DFT results

r2SCAN+rVV10 predicts that LaY3Sc4O12 (Pm) has a bulk modulus K of 179 GPa.

r2SCAN with independent particles and HSE06's gap, at 589 nm gives Cs2ZrO3 (Cmcm) (gap: HSE06, wavelength: 589, thickness: 500) a n at 589 nm (for ħω < direct E_g) of 1.849 and a Δn at 589 nm (for hν < direct E_g) of 0.057.

Boltzmann equation in r2SCAN+rVV10 predicts that CuPt2Se4 (P2/m) has an off-diagonal share of the lattice thermal conductivity at 300 K from r2SCAN Boltzmann transport of 1.83 % and an average phonon linewidth-to-frequency ratio at 300 K from the Boltzmann transport equation with r2SCAN of 1.44 %.

r2SCAN predicts that wurtzite-stannite Cu2HgSiS4 has a V/N of 19 Å³ per atom.

G0W0 from r2SCAN, before the exciton predicts that NaGaO2 (Pna2_1) has a calculated G₀W₀ quasiparticle gap (excitonic effects neglected) of 5.79 eV.

Boltzmann equation in r2SCAN+rVV10 predicts that NaMn3Cl8 (C2/m) (remark: without scattering by electrons or spins) has a max/min LTC anisotropy at 300 K (DFT-r2SCAN + BTE) of 3.54, a smallest principal value of the lattice thermal conductivity tensor at 300 K from the Boltzmann transport equation with r²SCAN of 0.63 W/(m·K) and an average lattice thermal conductivity at 300 K from the Boltzmann transport equation with r2SCAN of 1.45 W/(m·K).

phonons alone in r2SCAN, at 300 K gives Zr2InN (P63/mmc) an electron mean free path λ (300 K) of 6.5 nm and an electron-phonon resistivity ρ_e-ph at T = 300 K of 30.89 μΩ-cm.

HSE06 predicts that CuMgInTe3 (I-42d) (temperature: 300) has a largest principal value of the lattice thermal conductivity tensor at 300 K (HSE06, phonon BTE) of 5.84 W/(m·K), a directionally averaged lattice thermal conductivity κ_L of the isotopically pure crystal at 300 K from the HSE06 phonon BTE of 5.50 W/(m·K), a four-phonon scattering fraction for heat-carrying phonons at 300 K (BTE, HSE06) of 17.9 %, a MFP below which phonons contribute 50% of κ_lat at 300 K (HSE06, BTE) of 128.4 nm, a HSE06 lattice thermal conductivity in the a direction at 300 K from the phonon BTE of 5.84 W/(m·K) and a κ_L along b at 300 K (BTE, HSE06) of 5.84 W/(m·K).